First-principles data

r2SCAN molecular dynamics predicts that one impact of a neutral 25 eV Ar atom on uncovered amorphous Al₂O₃ surface (normal incidence, aimed 0.1 Å from the highest atom (O), path passing 0.10 Å from O at the top and 1.49 Å from Al 0.5 Å below the top, slab at 0 K) (remark: not checked against measurements; one trajectory, not a mean; a learned potential made the glass) has a number of original slab bonds still broken between the remaining atoms after relaxation of 4 and a number of new bonds in the slab between the atoms that remain, after relaxing of 9.
r2SCAN molecular dynamics predicts that one impact of a neutral 5 eV H atom on rearranged amorphous Si₃N₄ with F and NH (vertical incidence, aimed 0.1 Å from the highest Si, line passing 0.69 Å from an F at z = +0.6 Å and 0.10 Å from an Si at z = −0.8 Å (z up from the top), slab 0 K) (remark: not checked against measurements; one trajectory, not a mean; a learned potential made the glass) has a residual broken-bond count in the slab of 0.00.
r2SCAN molecular dynamics gives one impact of a neutral 50 eV Ar atom on hydroxylated monoclinic HfO2(-111), with 2.3 terminal OH and 2.3 bridging OH per nm², after 4.6 exchanges per nm² of OH for F (incident along the normal, aimed at a point 0.1 Å from the highest Hf atom, on a line that passes 1.88 Å from F 0.6 Å above the top and 0.10 Å from Hf 0.4 Å below the top, slab at 0 K) (remark: not checked against measurements; the pseudopotentials make the closest collision's repulsion too high; one trajectory, not a mean) a number of original slab bonds still broken between the remaining atoms after relaxation of 2 and a number of new bonds in the slab between the atoms that remain, after relaxing of 0.00.
r2SCAN molecular dynamics gives one impact of a neutral 75 eV Ar atom on Si(100)-(2×1), with one Br on each dimer atom (incident along the normal, aimed at a point 0.1 Å from the highest Si atom, on a line that passes 0.77 Å from Br 2.1 Å above the top and 0.10 Å from Si at the top, slab at 0 K) (remark: not checked against measurements; not converged with the k-mesh; a longer run might end differently; one trajectory, not a mean) a number of original slab bonds still broken between the remaining atoms after relaxation of 3 and a number of new bonds in the slab between the atoms that remain, after relaxing of 7.
r2SCAN molecular dynamics predicts that one impact of a neutral 50 eV Ar atom on low-quartz SiO₂(0001) with 9.7 geminal silanol groups per square nanometre (incident along the normal, aimed at a point 0.1 Å from the highest Si atom, on a line that passes 1.36 Å from O at the top and 1.42 Å from O 0.2 Å below the top, slab at 0 K) (remark: not checked against measurements; one trajectory, not a mean) has a number of original slab bonds still broken between the remaining atoms after relaxation of 1 and a number of new bonds in the slab between the atoms that remain, after relaxing of 2.
r2SCAN molecular dynamics predicts that one impact of a neutral 25 eV Ar atom on Cl-Ge(100)(2×1) with one Ge-Cl bond on each dimer atom (θ = 0°, impact point 0.1 Å from the uppermost Ge atom, impact parameter 0.70 Å to an Cl at +2.0 Å and 0.10 Å to an Ge at 0 Å relative to the top, T_s = 0 K) (remark: not checked against measurements; not converged with the k-mesh; one trajectory, not a mean) has a number of original slab bonds still broken between the remaining atoms after relaxation of 7 and a number of new bonds in the slab between the atoms that remain, after relaxing of 5.
r2SCAN molecular dynamics predicts that one impact of a neutral 25 eV H atom on clean Ru(0001) (0 K slab, normal-incidence trajectory whose line lies 0.77 Å from one Ru at the top and 1.30 Å from another Ru 2.0 Å under the top) (remark: not checked against measurements; one trajectory, not a mean; leaves out the loss to the electrons, which may be larger) has a residual broken-bond count in the slab of 0.00.
RPBE molecular dynamics gives one impact of a neutral 25 eV He atom on clean W(100) (θ = 0°, trajectory passing 1.86 Å from one outermost W and 1.99 Å from a second outermost W, substrate at 0 K) (remark: not checked against measurements; the slab relaxed to another structure in this functional; one trajectory, not a mean) a residual broken-bond count in the slab of 0.00.